At the r2SCAN+rVV10 level, an M-phase (P21/c) ZrO2 (-111) film with 6 layers of metal ions and vacuum on both sides (bare, doped with 1 Mg for Zr and 1 O vacancy per 44 Å² cell, dopants in the middle layers) (remark: not checked against measurements; the k-mesh can miss a band edge) shows an ionisation energy (face with the higher vacuum level) of 6.85 eV, an ionisation energy (face with the lower vacuum level) of 6.71 eV, an electron affinity (face with the higher vacuum level) of 3.26 eV, an electron affinity (face with the lower vacuum level) of 3.11 eV and a calculated band gap (counting any surface states) of 3.59 eV.
According to DD-PBE0 on HSE06 geometries, the Ga-Li pair (Ga_Al–Li_Al) in 2H-aluminum nitride (charge +1, spin 3/2, about Cs symmetry) has a net spin on all the Al atoms of 0.00 electrons, a net spin on all the Ga atoms of 0.00 electrons, a net spin on all the Li atoms of 0.12 electrons and a net spin on all the N atoms of 2.88 electrons.
At the PBEsol on HSE06 geometries level, the Cl-N pair (Cl_O–N_O) in monoclinic zirconium oxide (charge -1, spin 1/2, on the O site with 4 Zr at a mean 2.21 Å and the O site with 3 Zr at a mean 2.09 Å, about C1 symmetry, nucleus: Zr with 7 O at 2.04 to 2.31 Å, 3.27 Å from the atom with the most spin) (remark: not checked against measurements) shows a quadrupole coupling eQVzz/h of ⁹¹Zr of -19.3 MHz.
At the HSE06 hybrid DFT level, Ir on Hf's site in monoclinic HfO2 in P21/c (charge +2, spin 3/2, about C1 symmetry, nucleus: O with 1 Ir at 1.86 Å and 2 Hf at 2.17 to 2.23 Å, 1.86 Å from the atom with the most spin) (remark: the ground state is unsure) shows a principal ¹⁷O hyperfine value (smallest in size) of 8.46 MHz, a principal ¹⁷O hyperfine value (middle in size) of -12.4 MHz, a principal ¹⁷O hyperfine value (largest in size) of -22.6 MHz and a core-polarization part of the isotropic ¹⁷O hyperfine coupling of 13.3 MHz.
At the DFT (PBEsol) level, SrZrO3 (perovskite, 8 f.u. cell, 1 Ge in place of Zr) (stress-free, space group P-1, pseudocubic axes a ≤ b ≤ c) (remark: not checked against measurements) shows a lattice constant a of 4.053 Å, a lattice constant b of 4.056 Å, a lattice constant c of 4.060 Å, a volume per formula unit of 66.73 Å³, a mean bond angle at the anions that join octahedra of 157.8 degrees and a largest deviation of a cell angle from 90° of 0.2 degrees.
At the r2SCAN+rVV10//rev-vdW-DF2 level, solid Mn(tmeda)(C4H14NSi2)2 (C4H14NSi2 has SMILES C[SiH](C)[N-][SiH](C)C) (molecular crystal, space group P21/c, 4 formula units per primitive cell) (remark: the same calculation in rev-vdW-DF2 missed its lab check on differences between like compounds) shows a static sublimation energy (no vibrations) of 146.3 kJ/mol and a sublimation enthalpy at 298 K (estimated as the static energy minus 2RT) of 141.4 kJ/mol.
According to r2SCAN meta-GGA, the nearest metal to an H on metal at an O vacancy holding one H (charge +1) in amorphous In-Zn oxide (In:Zn = 1:1) (remark: such values missed their lab check, which had only other elements; a learned potential made the glass; some sites include a lasting rearrangement of the glass) has a size of the quadrupole coupling C_Q of ¹¹⁵In (mean over 7 sites where that is In) of 207 MHz, a size of the quadrupole coupling C_Q of ¹¹⁵In (lowest of 7 sites where that is In) of 148 MHz, a size of the quadrupole coupling C_Q of ¹¹⁵In (highest of 7 sites where that is In) of 259 MHz, a scatter (1σ) of the size of the quadrupole coupling C_Q of ¹¹⁵In (over 7 sites where that is In) of 44 MHz, a size of the quadrupole coupling C_Q of ¹¹⁵In (mean over the 4 sites where it's bonded to 4 O and 1 H) of 213 MHz and a size of the quadrupole coupling C_Q of ¹¹⁵In (mean over the 3 sites where it's bonded to 5 O and 1 H) of 198 MHz.
At the rev-vdW-DF2 level, Sc(Me-amd)Cp2 adsorbed on Al/Sc-terminated Al3Sc(111) precovered with 2.0 Me-amd per nm² (2.03 nm² cell, Me-amd: N,N'-dimethylacetamidinate) (remark: this method missed its lab check on clean surfaces) shows an adsorption energy (negative if bound) of -0.84 eV.
At the r2SCAN+rVV10 level, a (001) superlattice of anatase TiO2 and ZrO2 (5 and 1 cation planes in turn, stress-free, space group C2) (remark: not checked against measurements) shows a share of O in the valence band edge of 0.97 and a share of Ti in the conduction band edge of 0.98.
According to HSE06 hybrid DFT, the Be-H pair (Be_B–H_i) in cubic boron nitride (BN) in F-43m, No. 216 (in its lowest form at each charge) (remark: not checked against measurements) has a change in formation energy at a hydrostatic volume change of -1.5% (charge 0) of 191 meV, a change in formation energy at a hydrostatic volume change of +1.5% (charge 0) of -194 meV, a change in formation energy at -2% biaxial strain in the (001) plane in the most favourable orientation (charge 0) of 291 meV, a change in formation energy at +2% biaxial strain in the (001) plane in the most favourable orientation (charge 0) of -458 meV, a change in formation energy at -1% strain under uniaxial stress along [110] in the most favourable orientation (charge 0) of 55 meV and a change in formation energy at +1% strain under uniaxial stress along [110] in the most favourable orientation (charge 0) of -143 meV.
At the harmonic transition-state theory on r2SCAN+rVV10//rev-vdW-DF2 level, cleavage of TaBr5* into TaBr4* + Br* on an Al3Ta(110) slab terminated by Al and pre-covered by 5.0 C2H5 per nm² (1.4 nm² cell) (remark: the same calculation in rev-vdW-DF2 missed its lab check on clean surfaces' barriers; the layer rearranges into a higher form than its reference, and a lower one may exist; may be too fast, as any rise to the separated fragments isn't counted) shows a log10 of the forward rate constant in s⁻¹ (200 °C) of 6.5, a log10 of the forward rate constant in s⁻¹ (300 °C) of 7.6, a log10 of the forward rate constant in s⁻¹ (400 °C) of 8.4 and a log10 of the reaction probability per collision from the gas (300 °C, if the layer doesn't block it) of -5.3.
According to one-shot HSE06 on r2SCAN+rVV10 orbitals and geometries, a free-standing (101) slab of tetragonal (P42/nmc) ZrO2 with 6 cation layers (indexed on a 3.6 × 3.6 × 5.2 Å cell, bare, doped with 2 Lu for Zr and 1 O vacancy per 45 Å² cell, dopants in the second cation layer) (remark: the same calculation in r2SCAN+rVV10 missed its lab check; the doped film is only metastable with the dopants in the middle) has a segregation energy from the film's middle (negative if favorable) of -0.449 eV per Lu.
According to PBEsol on rescaled r2SCAN geometries, a free-standing (010) slab, 4.96 nm thick, of orthorhombic titanium disilicide (TiSi2) in Cmcm, No. 63 (36 atomic layers, both faces Si-terminated and cut 1.99 Å above the next Ti layer) has a density of states at the Fermi level of 0.324 states/(eV atom).
According to r2SCAN+rVV10, a shorted metal-ferroelectric-metal structure of Pca2_1 ZrO2(001) with W(110) as top and bottom electrodes (8 cation planes thick, bcc W strained to fit the film, abrupt single-domain model, polarization counted from cubic fluorite, with 1/2 O removed and 1/2 N added for each outermost cation at its top interface, polarized toward the top interface, planes counted from the interface that the polarization points away from) (remark: not checked against measurements) has a density of states at the Fermi level in cation plane 1 of 0.094 per eV per cation, a density of states at the Fermi level in cation plane 2 of 0.0062 per eV per cation, a density of states at the Fermi level in cation plane 3 of 0.00029 per eV per cation, a density of states at the Fermi level in cation plane 4 of 2.7e-05 per eV per cation, a density of states at the Fermi level in cation plane 5 of 4.8e-05 per eV per cation and a density of states at the Fermi level in cation plane 6 of 0.00056 per eV per cation.
At the r2SCAN meta-GGA level, Ir segregated to the coincidence interface between Mo(001) and TiN(001) (one solute atom per 0.79 nm², matched at 8:9 surface cells, rotated by 45°, TiN strained by -0.7% and -0.7%) (remark: not checked against measurements; an idealized interface, with no sites tried inside the TiN; may not be fully relaxed) shows a free-surface segregation energy from a substitutional site in bulk Mo (negative if bound) (solute on the TiN fracture surface) of 2.52 eV.
According to r2SCAN meta-GGA, a Ga atom (bonded to 4 O; 3.41 Å from the defect) at an O vacancy holding one H (charge -1; as H on metal; the missing O was bonded to 3 Ga; nearest metals Ga at 1.6 Å, Ga at 2.1 Å, Ga at 2.2 Å, Zn at 3.2 Å and Ga at 3.6 Å) in amorphous gallium-zinc oxide (5:1 Ga:Zn) (remark: not checked against measurements; a learned potential made the glass; metals trap two of the electrons; without the cell's charged background, about 0.2 eV higher per unit of positive charge; with the core hole its sign may differ) has an initial-state Ga 1s binding-energy shift (relative to its element's mean in the defect-free film) of 0.00 eV and an initial-state Ga 1s binding-energy shift (relative to the same atom without the defect) of -0.02 eV.
According to r2SCAN ΔSCF on HSE06 geometries, an added N atom (bonded to 1 Si at 1.63 Å, 1 Hf at 2.05 Å and 1 Zr at 2.06 Å; 0.3 Å into the orthorhombic Hf0.5Zr0.5O2 from the interface) at an O vacancy with added N (charge -1; 0.3 Å into the orthorhombic Hf0.5Zr0.5O2 from the interface) in a stack of orthorhombic-phase (100) Hf0.5Zr0.5O2 on top of a-SiO2 (remark: atoms' shifts narrowly missed their lab check; one small model of the interface; the alloy is an ordered stand-in) has a core-level N 1s binding energy (from the valence band maximum of orthorhombic Hf0.5Zr0.5O2, calibrated to one measured line) of 393.13 eV.
According to HSE06-D3(BJ)//r2SCAN+rVV10, the etch reaction MgF2(s) + THF(g) → MgF2(THF)(g) of bulk crystalline MgF2 in P42/mnm (remark: only r2SCAN+rVV10 has a lab check's verdict) has an overall reaction energy per atom removed of 2.95 eV.
At the r2SCAN meta-GGA level, MoSi2 (C11b) (211) twin boundary with Co on Mo sites (most stable site, one solute atom per 0.85 nm²) shows a shortest Co-Si distance from the solute of 2.40 Å, a shortest Co-Mo distance from the solute of 2.99 Å, a Bader charge of the Co solute of -0.29 e, a Hirshfeld magnetic moment of the Co solute of 0.00 μB and a Voronoi volume of the Co solute of 13.1 Å³.
At the r2SCAN meta-GGA level, a Ga-for-Si substitution (Ga_Si) in hexagonal niobium disilicide (NbSi2) in P6_222, No. 180 shows a Bader charge of Ga of -0.15 e, a magnetic moment of Ga of 0 μB, a relaxation volume of 2.8 Å³, a shortest Ga-Si distance of 2.58 Å and a shortest Ga-Nb distance of 2.65 Å.
At the rev-vdW-DF2//r2SCAN+rVV10 level, the reaction Zr(acac)4* → Zr vacancy + Zr(acac)4(g) at a top Zr atom (originally bonded to 6 F; already out on the surface, 6.4 Å from its lattice site) on fluorinated m-ZrO2(-111) with 18.0 F/nm² (in a rebuilt form of the surface, 1.33 nm² cell) (remark: not checked against measurements; a state may be metastable; crowded by its periodic images; the surface has many rebuilt forms, and lower ones may exist; the surface is metastable, as it has a lower form) shows a desorption energy of the etch product of 2.92 eV.
At the ωB97M-V//ωB97X-D3(BJ) level, the gas-phase ion-pair formation e⁻ + TaCl(NMe2) → TaCl⁻ + NMe2⁺ (rearranged) + e⁻ (remark: not checked against measurements; a ground state's spin is unsure; spin-contaminated) shows a thermochemical threshold energy at 0 K of 8.82 eV.
At the PBEsol on r2SCAN+rVV10 geometries level, a short-circuited Ir(111)/Hf0.5Zr0.5O2(111)/Ir(111) capacitor with the film in the ferroelectric Pca2_1 phase (6 cation planes thick, ordered alloy, fcc Ir strained to fit the film, abrupt single-domain model, polarization counted from cubic fluorite, with 1/2 F added for each outermost cation at its top interface, polarized away from the top interface) (remark: not checked against measurements; includes any change in the interface's reconstruction) shows an energy change from the stoichiometric interface (relative to F2 at 0 K, uncorrected) of -2.40 eV per F added.
According to r2SCAN+rVV10, the etch step (*O)2SiF2 + CF3(g) → (*O)SiF2• + *OCF3 (CF3• breaking the Si-O back bond, from the O side; once the site has reacted with 1 HF) on (101) face of low cristobalite (SiO2) bearing 4.9 F atoms per nm² (1.63 nm² cell) has a highest occupied level of the slab (before the step, relative to vacuum) of -9.26 eV and a lowest unoccupied level of the slab (before the step, relative to vacuum) of -2.27 eV.